First-principles data

| compound | symmetry | theory | formation energy [eV atom⁻¹] |
|---|---|---|---|
| Ga3CuLa | I4mm | r2SCAN | -0.61 |
| NaBr3 | R-3m | r2SCAN | -0.88 |
| Li2WO4·H2O | P1 | PBEsol | -1.91 |
| CuCaSbF | P4/nmm | r²SCAN+rVV10 | -1.86 |
| InCu3BaS4 | Ama2 | HSE06 | -0.92 |
| Hg4Mg7 | Ibam | r2SCAN | -0.16 |
| Bi2Ba4O | I4/mmm | HSE06 | -1.60 |
| Nb2TaTe4 | P21/m | r²SCAN+rVV10 | -0.49 |
| Re2TiSi | Fm-3m | BEEF-vdW | -0.29 |
| LuBO3 | C2/m | r2SCAN | -3.26 |
| 2H-MoSeS | - | r²SCAN+D4 | -0.87 |
| Li4MnOF4 | I4/mmm | r2SCAN | -2.86 |
| Nb2BiLaO8 | C2 | r²SCAN+rVV10 | -2.90 |
| In3LaO6 | R-3 | r2SCAN | -2.25 |
| CuSi2P3 | Imm2 | HSE06 | -0.26 |
| RbAsSe2 | P-1 | r²SCAN+rVV10 | -0.69 |